First-principles data

formula  case  functional  remark  stable charge with the Fermi level at the VBM of amorphous Si3N4 [e]  stable charge with the Fermi level at the CBM of amorphous Si3N4 [e]
N on O's site near the interface of SiO2 on Si3N4  0.3 Å into the amorphous Si3N4 from interface 2, at a site bonded to 2 Si  TASK  one site in one model; shallow levels aren't counted  0.00  -1